Task: estimate the r2SCAN on HSE06 geometries result for a Sc atom occupying an Al lattice site paired with an Al vacancy (Sc_Al–V_Al) in AlN (aluminium nitride) (charge state -1, S = 1, approximately Cs symmetry).
Answer: N↑ − N↓ summed over all Al atoms 0.00 electrons, N↑ − N↓ summed over all N atoms 1.99 electrons and N↑ − N↓ summed over all Sc atoms 0.01 electrons